Computed values

| compound | symmetry | case | functional | electron band mass [m0] |
|---|---|---|---|---|
| IrAlF6 | R-3 | - | DFT-r2SCAN | 3.80 |
| AuAlO₂ | Pna2₁ | cell parameters taken from AgAlO₂ | DFT-HSE06 | 0.66 |
| Os₂Sb₂TeS | P1̄ | -1.2% [010] uniaxial strain | DFT-r2SCAN | 0.52 |
| BaSrIn₄O₈ | P3̄1m | - | DFT-PBEsol | 0.25 |